DFT results

ErTiGe, slab model of the (001) surface, around 8 angstroms thick, outermost erbium swapped out for lanthanum
functional: PBEsol+U+SOC
net spin moment: 0.11 μ_B/atom

(010)-oriented BaPbHgO2Br2 surface (Cm), 4.1 Å thick
functional: HISS+SOC
E_vac − E_CBM: 2.43 eV

YRh2As2 (P4/nmm)
functional: DFT (r2SCAN)
average volume per atom: 17.6 Å3/atom

(100)-oriented Sc2V3O8 surface (C2/m), 9.9 Å thick
functional: hybrid DFT (HSE06)
ionization potential (IP): 2.51 eV